BaCu4P2 [C2/m], (110) surface, 11.4 Å film by r2SCAN => specific surface energy 0.91 J/m²
SrAg₅In [I4̄m2, tetragonal], (100) surface, 3.6 Å film by r2SCAN => specific surface energy 0.88 J/m²
HfFeGe [P4/nmm, tetragonal], (100) surface, 9.6 Å film by PBEsol => specific surface energy 2.40 J/m²
FeRh₃Al₂ [P4/mmm, tetragonal], (101) surface, 5.6 Å film by MACE-MPA-0 (machine-learned potential) => specific surface energy 2.30 J/m²
MgVRu₂ [P4/mmm, tetragonal], (110) surface, 6.3 Å film by PET-MAD-S 1.6 (machine-learned potential) => specific surface energy 2.45 J/m²
ScPdGa [Pnma, orthorhombic], (001) surface, 15.0 Å film by MACE-MPA-0 (machine-learned potential) => specific surface energy 1.48 J/m²
Ag2CdSiS3Se [Cm], (010) surface, 3.9 Å film by PBEsol => specific surface energy 0.41 J/m²
UPtAl [P6̄2m, hexagonal], (101̄0) surface, 11.9 Å film by MACE-MPA-0 (machine-learned potential) => specific surface energy 1.56 J/m²
ordered Ta₂Ga₀.₅Al₀.₅C [P6̄m2, hexagonal], (112̄0) surface, 6.2 Å film by HSE06 (remark: doubtful: it includes the strain energy of another functional's geometry) => specific surface energy 2.91 J/m²
Mg₃IrAu₂ [P4/mmm, tetragonal], (101) surface, 15.0 Å film by LDA (remark: doubtful: it includes the strain energy of another functional's geometry) => specific surface energy 1.65 J/m²
SnHgS₂ [P1̄, triclinic], (110) surface, 9.2 Å film by r2SCAN => specific surface energy 0.20 J/m²
Zr₂Nb₂C₃ [R3̄m, rhombohedral], (112̄0) surface, 4.8 Å film by MACE-MPA-0 (machine-learned potential) => specific surface energy 2.53 J/m²
CaNiSb₂ [P4/nmm, tetragonal], (100) surface, 6.5 Å film by SevenNet-0 (machine-learned potential) => specific surface energy 0.48 J/m²
SrRuGe3 [P63/mmc], (11-20) surface, 12.3 Å film by HSE06 (remark: doubtful: it includes the strain energy of another functional's geometry) => specific surface energy 1.19 J/m²
Y₄RhNi [C2/c, monoclinic], (110) surface, 12.4 Å film by r2SCAN => specific surface energy 1.03 J/m²
Nb₄AgSnC₂ [P6̄m2, hexagonal], (112̄0) surface, 4.8 Å film by r2SCAN+D3(BJ) => specific surface energy 2.46 J/m²
Cr₂FeAl [F4̄3m, cubic], (110) surface, 6.0 Å film by WC (remark: doubtful: it includes the strain energy of another functional's geometry) => specific surface energy 2.56 J/m²
Au₄Cu₂Zn₃ [C2/m, monoclinic], (010) surface, 7.6 Å film by r2SCAN+SOC (remark: doubtful: it includes the strain energy of another functional's geometry) => specific surface energy 1.29 J/m²
MgHfAs₂ [R3̄m, rhombohedral], (112̄0) surface, 9.5 Å film by r2SCAN => specific surface energy 1.24 J/m²
Pt₅Al [Cmmm, orthorhombic], (010) surface, 5.8 Å film by PET-MAD-S 1.6 (machine-learned potential) => specific surface energy 1.84 J/m²
ordered Ba₀.₅Ca₀.₅ZnGe [P3̄m1, trigonal], (112̄0) surface, 8.7 Å film by PET-OMAD-S (machine-learned potential) => specific surface energy 0.76 J/m²
RhCu2Al3 [P-3m1], (11-20) surface, 8.4 Å film by SOGGA (remark: doubtful: it includes the strain energy of another functional's geometry) => specific surface energy 1.63 J/m²
gamma-lithium iron(III) oxide, (001) surface, 8.1 Å film by MACE-MPA-0 (machine-learned potential) => specific surface energy 0.78 J/m²
Au₂Sn [I4/mmm, tetragonal], (100) surface, 13.0 Å film by r2SCAN+SOC (remark: doubtful: it includes the strain energy of another functional's geometry) => specific surface energy 0.73 J/m²